## GaAl2AsSb2 (space group Cm)
WC results
m<sub>e</sub>*: 0.18 m_0

## CaSe<sub>4</sub>Sn<sub>3</sub> (space group Pm-3m)
PET-MAD-S 1.6 (machine-learned potential) results
bulk modulus B: 51 GPa

## AlC<sub>2</sub>Nb<sub>2</sub>W (space group P3m1), Mo<sub>W</sub> center (3-fold site), sublattice concentration 1/8
r2SCAN+rVV10 results
remark: doubtful: the cells may differ in a second way, such as a distortion that only some of them made, so their differences needn't come from the stated change
substitution energy: -0.45 eV

## SrCa2Zn2 (space group C2/m), Na substituting for Sr, 1 in 5
HSE06 results
substitution energy: 0.36 eV